Computed values

* CuSe₆Br₂ [P-1]: r2SCAN+rVV10 mean Bader basin volume (Cu) 12.8 Å³, mean Bader basin volume (Se) 26.0 Å³, mean Bader basin volume (Br) 31.9 Å³
* MnRh4Ga3 [R-3m]: r2SCAN mean Bader basin volume (Mn) 10.0 Å³, mean Bader basin volume (Rh) 16.5 Å³, mean Bader basin volume (Ga) 11.0 Å³
* Ba₄Rh [Cmce]: r2SCAN+rVV10 mean Bader basin volume (Ba) 52.4 Å³, mean Bader basin volume (Rh) 45.0 Å³
* Mn2Au8Zn [C2/m]: r2SCAN mean Bader basin volume (Mn) 11.2 Å³, mean Bader basin volume (Au) 18.9 Å³, mean Bader basin volume (Zn) 11.7 Å³
* Rb2TlPaF8 [I-4m2]: r2SCAN mean Bader basin volume (Rb) 25.4 Å³, mean Bader basin volume (Tl) 29.6 Å³, mean Bader basin volume (Pa) 14.9 Å³, mean Bader basin volume (F) 15.6 Å³
* MnCoRh₆ [P4/mmm]: r2SCAN mean Bader basin volume (Mn) 9.7 Å³, mean Bader basin volume (Co) 10.1 Å³, mean Bader basin volume (Rh) 14.6 Å³
* Cs₃CePu₂Te₆ [C2/m]: r2SCAN+rVV10 mean Bader basin volume (Cs) 40.8 Å³, mean Bader basin volume (Ce) 23.2 Å³, mean Bader basin volume (Pu) 23.9 Å³, mean Bader basin volume (Te) 50.2 Å³
* SrO₂ [I4/mmm]: r2SCAN mean Bader basin volume (Sr) 15.6 Å³, mean Bader basin volume (O) 13.1 Å³
* TlI-type TlBr: r2SCAN+rVV10 mean Bader basin volume (Tl) 29.6 Å³, mean Bader basin volume (Br) 35.8 Å³
* Ag5SbO4 [C2/m]: r2SCAN mean Bader basin volume (Ag) 17.2 Å³, mean Bader basin volume (Sb) 9.2 Å³, mean Bader basin volume (O) 11.6 Å³
* Y4InSi [P21/m]: r2SCAN mean Bader basin volume (Y) 20.5 Å³, mean Bader basin volume (In) 44.7 Å³, mean Bader basin volume (Si) 35.6 Å³
* RbLuMgS₃ [Cmcm]: r2SCAN+rVV10 mean Bader basin volume (Rb) 28.2 Å³, mean Bader basin volume (Lu) 13.9 Å³, mean Bader basin volume (Mg) 5.8 Å³, mean Bader basin volume (S) 35.1 Å³
* Nb5Ga2As [I4/mcm]: r2SCAN mean Bader basin volume (Nb) 16.2 Å³, mean Bader basin volume (Ga) 16.3 Å³, mean Bader basin volume (As) 20.3 Å³
* HfAg2 [I4/mmm]: r2SCAN mean Bader basin volume (Hf) 15.3 Å³, mean Bader basin volume (Ag) 20.0 Å³
* CoRuAlGe [F-43m]: r2SCAN mean Bader basin volume (Co) 13.0 Å³, mean Bader basin volume (Ru) 19.2 Å³, mean Bader basin volume (Al) 4.9 Å³, mean Bader basin volume (Ge) 12.8 Å³
* Na2CaF4 [I41/amd]: r2SCAN mean Bader basin volume (Na) 7.8 Å³, mean Bader basin volume (Ca) 11.5 Å³, mean Bader basin volume (F) 15.7 Å³